DFT results

Formula	Symmetry	Theory	Cell volume per atom [A^3/atom]
CaBi4O9	P2/c	r2SCAN meta-GGA	14.7
LaYB2O6	P-1	r2SCAN meta-GGA	11.8
Sr3Nb2O7	I4/mmm	r2SCAN+rVV10	13.9
BaLuAgSe3	Cmcm	r2SCAN meta-GGA	26.6
MgTi2ON2	I4/mmm	r2SCAN meta-GGA	9.5
wurtzite-derived cadmium germanium nitride	-	r2SCAN meta-GGA	13.2
NaScTe2	R-3m	r2SCAN+rVV10	28.4
BiAsS3	P21/c	r2SCAN+D4	24.6
ZnAl2GeP4	I-42m	HSE06 hybrid DFT	20.3
Sc2Ga5Te2	I4/mmm	r2SCAN meta-GGA	21.2
Mo3HSF23	I4mm	optB86b-vdW	17.7
RbY3Te8	P2_1/c	r2SCAN+rVV10	32.8